First-principles data

According to r2SCAN+rVV10, Rb2PtP2 in Cmcm has a density of 5.04 g/cm³, an energy above competing phases of -6 meV/atom and a cohesive energy of 3.60 eV/atom.
At the r²SCAN level, Zn₄TeBr₆ in F4̄3m, no. 216 shows a density of 3.73 g/cm³, an energy above competing phases of 7 meV/atom and a cohesive energy of 2.42 eV/atom.
According to r2SCAN+rVV10, PdMg₂ in I4/mmm, no. 139 has a density of 4.89 g/cm³, an energy above competing phases of 12 meV/atom, a cohesive energy of 3.18 eV/atom and a states at Fermi level of 0.33 per eV per atom.
At the r2SCAN+rVV10 level, CaSiI₄ in P2₁/m, no. 11 shows a density of 4.29 g/cm³, an energy above competing phases of 164 meV/atom and a cohesive energy of 3.08 eV/atom.
According to r²SCAN, IrCsH₃ in P6₃/mmc, no. 194 has a density of 6.17 g/cm³, an energy above competing phases of 152 meV/atom, a cohesive energy of 3.18 eV/atom and a states at Fermi level of 0.18 per eV per atom.
In the lab, LuCsO2 (phase not stated) shows a density of 7.8 g/cm³. At the r²SCAN level, LuCsO₂ in Ima2, no. 46 shows a density of 6.21 g/cm³, an energy above competing phases of 23 meV/atom and a cohesive energy of 5.52 eV/atom.
According to r²SCAN, PdHf₃H₂ in Pmmm, no. 47 has a density of 12.52 g/cm³, an energy above competing phases of 34 meV/atom and a states at Fermi level of 0.61 per eV per atom.
According to PBEsol, AlYSi₂ in P3̄m1, no. 164 has a density of 3.73 g/cm³ and a states at Fermi level of 0.28 per eV per atom.
According to LDA, Pd2Te4Se3 in P31m has a density of 7.72 g/cm³ and a states at Fermi level of 0.52 per eV per atom.
According to r²SCAN, TiCu₂Tl₂Se₄ in P4₂/mcm, no. 132 has a density of 6.74 g/cm³, an energy above competing phases of -42 meV/atom and a cohesive energy of 3.70 eV/atom.
According to r2SCAN+rVV10, ReLiN₂ in P6₃/mmc, no. 194 has a density of 10.13 g/cm³ and a cohesive energy of 5.51 eV/atom.
According to r2SCAN+rVV10, ScSnO₄B in Pnma, no. 62 has a density of 4.20 g/cm³, an energy above competing phases of 95 meV/atom and a cohesive energy of 6.32 eV/atom.
According to rev-vdW-DF2, lead diselenide in I4/mcm, no. 140 has a density of 7.46 g/cm³, an energy above competing phases of 37 meV/atom and a states at Fermi level of 0.06 per eV per atom.
According to r2SCAN+D4, AtO₃H in P2₁2₁2₁, no. 19 has a density of 7.07 g/cm³ and an energy above competing phases of 19 meV/atom.
At the r2SCAN+rVV10 level, Ag₂KSbS₄ in I4̄2m, no. 121 shows a density of 4.26 g/cm³, an energy above competing phases of 8 meV/atom and a cohesive energy of 3.27 eV/atom.
According to vdW-DF-cx, CuLiS in Cmcm, no. 63 has a density of 3.76 g/cm³ and an energy above competing phases of 105 meV/atom.
At the r2SCAN+rVV10 level, LaLi₂GeN₂ in P2₁/m, no. 11 shows a density of 4.87 g/cm³, a cohesive energy of 4.35 eV/atom and a states at Fermi level of 0.08 per eV per atom.
In the lab, TlAgSe (TiNiSi type, Pnma) shows a density of 8.93 g/cm³ (X-ray diffraction). At the r2SCAN+rVV10 level, TlAgSe in P4/nmm shows a density of 8.67 g/cm³, an energy above competing phases of 5 meV/atom and a cohesive energy of 3.04 eV/atom.
According to r²SCAN, HfNaCsO₃ in I4mm, no. 107 has a density of 6.40 g/cm³, an energy above competing phases of 87 meV/atom and a cohesive energy of 5.46 eV/atom.
At the r²SCAN level, KGaSnO4 in Pmc21 shows a density of 5.75 g/cm³, an energy above competing phases of 74 meV/atom and a cohesive energy of 4.51 eV/atom.
When Al2Ca3Na2F14 (I213) is measured, the density is 2.974 g/cm³ (verneite, from unit cell and empirical formula of natural sample, X-ray density). According to r²SCAN, verneite (Al₂Ca₃Na₂F₁₄) has a density of 3.04 g/cm³, an energy above competing phases of 0 meV/atom and a cohesive energy of 5.22 eV/atom.
According to r2SCAN+D4, BiLiSeBr₂ in Cmcm, no. 63 has a density of 5.88 g/cm³ and an energy above competing phases of 51 meV/atom.
Measurements on AcH2 (Fm-3m) find a density of 8.35 g/cm³ (298 K). At the r²SCAN level, actinium dihydride in Fm3̄m, no. 225 shows a density of 7.34 g/cm³, an energy above competing phases of -12 meV/atom, a cohesive energy of 3.42 eV/atom and a states at Fermi level of 0.29 per eV per atom.
In the lab, TaS2 (hexagonal, P63/mmc) shows a density of 6.86 g/cm³. In the lab, TaS2 (phase not stated) shows a cohesive energy of 5.87 eV per atom. According to r2SCAN+rVV10, 6R-tantalum disulphide in R3m, no. 160 has a density of 7.01 g/cm³, an energy above competing phases of 6 meV/atom and a cohesive energy of 6.03 eV/atom.